First-principles data

According to r2SCAN meta-GGA, orthorhombic Bi2 O5 Sr2 in Ima2 has a maximum electronic contribution to the Pockels coefficient of 0.76 pm/V.

According to r2SCAN+rVV10 and r2SCAN, tetragonal Bi2 Ca4 Te1 in I4̄2d (remark: signs depend on the cell's orientation) has a piezoelectric constant e14 of 0.20 C m⁻² and a piezoelectric constant e36 of 0.25 C m⁻².